Simulation summary

Within r2SCAN, the SrPtAgGa₂(100) surface (P4/nmm, #129) (film 6.6 angstroms in thickness) is found to have a surface energy γ of 0.94 J/m^2.